NaCl-type yttrium monosulfide, S-site Cl, 1 in 16; r2SCAN meta-GGA; substitution energy: 1.8 eV
Mo₅WTa (I4mm), Mo-site Hf (site 1 of 5), 1 in 25; r2SCAN+D3(BJ); DOS near E_F (about ±0.4 eV): 0.474 states/eV per atom
LaRhNiAl2 (Cmme), Ir substituting for Rh, 1 in 6; r2SCAN-L; DOS near E_F (about ±0.4 eV): 0.641 states/eV per atom
strontium thiogallate (I422); HSE06 hybrid DFT; calculated energy band gap: 3.9 eV; vs lab value: SrGa2S4 (orthorhombic, Fddd): band gap = 4.4 eV